DFT results

compound & system & theory & remark & result \\
\hline
a free-standing (100) film of 8 cation layers cut from tetragonal (P42/nmc) HfO2 & indexed on a 3.6 × 3.6 × 5.2 Å cell, with 3 × (O replaced by NH) on each face per 37 Å² cell & PBEsol on r2SCAN+rVV10 geometries & not checked against measurements; it may have no barrier to the lower form; only metastable & surface energy per unit area (mean of both faces, relative to the crystal and free NH3 and H2O at 0 K) 2.6 J m-2; ΔE vs. bulk m-phase (P21/c) and free NH$_{3}$ and H$_{2}$O at 0 K 880.7 meV per cation \\
free-standing (001) slab of tetragonal (P42/nmc) Hf$_{0.5}$Zr$_{0.5}$O$_{2}$ with 6 cation layers & indexed on a 3.6 × 3.6 × 5.2 Å cell, Hf and Zr in alternate planes, with 2 × (O replaced by NH) on each face per 26 Å² cell & PBEsol on r2SCAN+rVV10 geometries & not checked against measurements; it may have no barrier to the lower form; only metastable & surface energy per unit area (mean of both faces, relative to the crystal and free NH3 and H2O at 0 K) 2.7 J m-2; ΔE vs. bulk m-phase (P21/c) and free NH$_{3}$ and H$_{2}$O at 0 K 839.8 meV per cation; energy per O-to-NH exchange on the clean film by reaction with NH$_{3}$ and loss of H$_{2}$O (products minus reactants) 1.083 eV \\
a free-standing (010) film of 6 cation layers cut from antipolar orthorhombic (Pbca) ZrO2 & indexed on a 10.1 × 5.3 × 5.1 Å cell, at -1.5% biaxial strain, bare & PBEsol on r2SCAN+rVV10 geometries & not checked against measurements & surface energy per unit area (mean of both faces, relative to the equally strained crystal) 1.7 J m-2; energy relative to the unstrained bulk monoclinic (P21/c) phase 489.2 meV per cation; excess energy of the equally strained parent bulk over the zero-strain bulk monoclinic polymorph (P21/c) 52.9 meV per cation; vacuum-level difference ΔE$_{vac}$ between the two sides (absolute value) 0.00 eV \\